Calculated properties

Within rev-vdW-DF2, the dissociation of adsorbed RuO(OH) into adsorbed RuO and adsorbed OH on the Ru/Si-terminated (110) surface of CsCl-type RuSi (remark: this method puts whole depositions too far uphill) is found to have a reaction energy (each species adsorbed separately) of 0.31 eV.